First-principles data

compound & symmetry & method & result \\
\hline
γ-V$_2$CoO$_6$ & - & r²SCAN+U & mean Bader charge on cobalt atoms 1.52 e; mean Bader charge on vanadium atoms 2.32 e; mean Bader charge on oxygen atoms -1.03 e \\
AgSb2 & P-3m1 & r²SCAN+rVV10 & lightness in the CIE L*a*b* color space 90; CIELAB a* (+ red, − green) -1; CIELAB b* -2; C* 2 \\
C18H20N6O10 & C2 & r²SCAN+rVV10 & m$_e$* along b 2.4 m₀; effective electron mass at 6° to the a direction 5.1 m₀ \\
monoclinic UAlSr$_2$S$_6$ & No. 14 & r²SCAN & V/N 23.2 Å³/atom \\
monoclinic VHf$_2$Te$_4$ & No. 12 & r²SCAN+rVV10 & elastic stiffness constant C$_{11}$ 123 GPa; elastic stiffness constant C$_{12}$ 29.4 GPa; elastic stiffness constant C$_{13}$ 28.5 GPa; elastic stiffness constant C$_{22}$ 106 GPa; elastic stiffness constant C$_{23}$ 42.0 GPa; elastic stiffness constant C$_{33}$ 117 GPa \\
Ca4AgAuN2 & Amm2 & r²SCAN & Fermi-level density of states g(E$_F$) in the presence of SOC 0.04 per eV per atom \\
tetragonal BiRhNa & No. 129 & r²SCAN & nearest-neighbour bond length d(Rh–Bi) 2.71 Å; nearest-neighbour bond length d(Na–Bi) 3.16 Å \\
rhombohedral AgPd$_4$Mg$_3$ & No. 166 & r²SCAN & average Bader volume per Mg atom 5.5 Å3; average Bader volume per Pd atom 23.0 Å3; average Bader volume per Ag atom 17.2 Å3 \\
Hf2Mo3Al4 & Fmmm & r²SCAN & average Bader volume per Hf atom 15.9 Å3; average Bader volume per Mo atom 19.9 Å3; average Bader volume per Al atom 16.1 Å3 \\
orthorhombic NiCrV$_6$ & No. 65 & r²SCAN & bare plasma frequency ω$_{pl}$ 3.98 eV; root mean square (RMS) electron velocity on the Fermi surface 2.92 ×10⁵ m/s; λ × ρ$_0$ 10.6 ×10⁻¹⁶ Ω m²; minimum unscreened plasma frequency 3.25 eV; maximum Drude plasma frequency 4.39 eV; resistivity–mean free path product along the best axis 9.18 ×10⁻¹⁶ Ω m² \\
orthorhombic Sn$_2$PdRh & No. 26 & r²SCAN & mean Bader charge on rhodium atoms -0.69 e; mean Bader charge on palladium atoms -0.60 e; mean Bader charge on tin atoms 0.64 e \\
Y4AlTeSe2 & P2/m & r²SCAN+rVV10 & nearest-neighbour bond length d(Y–Se) 2.87 Å; nearest-neighbour bond length d(Y–Al) 2.91 Å; nearest-neighbour bond length d(Y–Te) 3.04 Å \\